[PET-OMAD-S (machine-learned potential)] BeZn2STe2 in P63mc, -1.5% biaxial strain in the (11-20) plane: total energy per atom referenced to zero strain = 3.752 meV atom⁻¹, avg. in-plane stress (+ = tension) = -1.753 GPa
[r2SCAN+D3(BJ)] V₂MoTe₆ in C2/m, ε = -2.25% along [010], all other strain components zero: lowest q = 0 optical phonon frequency ν_opt (minus sign if imaginary) = 56.71 cm^-1
[PBEsol] Ca₂C₄N₄Se₃S in P1 (remark: doubtful: the cell and its end members may not have kept one structure): mixing energy relative to CaC₂N₂S₂ and CaC₂N₂Se₂ in the C2/c structure = 1.680 meV atom⁻¹
[PBEsol] MgAg₂SnS₄ in P4̄2m: enthalpy of formation = -0.54 eV atom⁻¹